Ga<sub>7</sub>AlP<sub>2</sub>As<sub>6</sub> (R3), +2.4% biaxial strain in the (0001) plane, other dimensions held by DFT (PBEsol) => strain-induced change in total energy 11.80 meV per atom, ⟨σ<sub>∥</sub>⟩ (tension positive) 3.835 GPa
tetragonal BiOCl, -1% uniaxial strain along [001] by PBE+D3(BJ) => strain-induced change in total energy 0.362 meV per atom, applied uniaxial stress (σ > 0 for tension) -0.431 GPa
Y4Pd4AlBi (P4/m, No. 83), under uniaxial strain of -1.5% in the [100] direction by MACE-MPA-0 (machine-learned potential) => strain-induced change in total energy 0.815 meV per atom, applied uniaxial stress (σ > 0 for tension) -0.753 GPa
indium gallium aluminum arsenide InGa<sub>2</sub>Al<sub>3</sub>As<sub>6</sub> (Pm), +4.5% shear strain between [010] and [001] by DFT (PBEsol) => strain-induced change in total energy 4.968 meV per atom, σ<sub>shear</sub> 1.490 GPa
WC-type CrC, -3% biaxial strain in the (0001) plane, other dimensions held by MACE-MPA-0 (machine-learned potential) => strain-induced change in total energy 40.56 meV per atom, ⟨σ<sub>∥</sub>⟩ (tension positive) -30.42 GPa
CsBiF4 (R-3m), +0.75% shear strain between [0001] and [1-100] by DFT-LDA => strain-induced change in total energy 0.072 meV per atom, σ<sub>shear</sub> 0.163 GPa
SnSi3O8 (C2/m), -1% biaxial strain in the (010) plane by rigid-ion Morse (force field) => strain-induced change in total energy 2.747 meV per atom, ⟨σ<sub>∥</sub>⟩ (tension positive) -4.878 GPa
Pb3ZrTi2O9 (Pmm2), +2% biaxial strain in the (100) plane, other dimensions held by r2SCAN meta-GGA => strain-induced change in total energy 6.754 meV per atom, ⟨σ<sub>∥</sub>⟩ (tension positive) 4.126 GPa
GeSi<sub>3</sub>O<sub>8</sub> (P3), +2% biaxial strain in the (10-10) plane, other dimensions held by DFT (PBE) (remark: doubtful) => strain-induced change in total energy 6.515 meV per atom
ZrGe2SiO8 (C2), +3% biaxial strain in the (001) plane, other dimensions held by SevenNet-l3i5 (machine-learned potential) => strain-induced change in total energy 2.698 meV per atom, ⟨σ<sub>∥</sub>⟩ (tension positive) 0.759 GPa
FePtNi<sub>2</sub> intermetallic (Pmm2), -3% biaxial strain in the (001) plane by SevenNet-0 (machine-learned potential) => strain-induced change in total energy 12.83 meV per atom, ⟨σ<sub>∥</sub>⟩ (tension positive) -5.654 GPa
molybdenum telluride MoTe<sub>2</sub>, free-standing 2D crystal, +6% uniaxial strain along a shortest lattice vector, other dimensions held by MACE-MPA-0 (machine-learned potential) => strain-induced change in total energy 20.96 meV per atom, uniaxial stress (tension positive) 2.929 N/m